PBEsol predicts that NaC2O2 (space group C2/m) has a ⟨dNN⟩ (Na site, 6-fold coordination) of 2.447 angstrom.

r2SCAN gives Na6H4IBr (space group C2/m) a ⟨dNN⟩ (Na site, 6-fold coordination) of 2.725 angstrom.

HSE06 predicts that NaNb3O8 (space group C2/c) has a ⟨dNN⟩ (Na site, 6-fold coordination) of 2.397 angstrom.

r2SCAN gives Na2CdThTe4 (space group P2/m) a ⟨dNN⟩ (Na site, 6-fold coordination) of 3.261 angstrom.